DFT results

crystal	case	theory	remark	emission linewidth at 0 K for electron capture by the +5 charge state [eV]
m-HfO$_{2}$	N at the O position (N$_\text{O}$), O site in a shell of 3 Hf, mean radius 2.08 Å, charge states +5 and +4 with net moments of 0 μB and 1 μB respectively	HISS	it has rearranged away from the named sites; an unsure charge correction; such values missed their lab check	0.62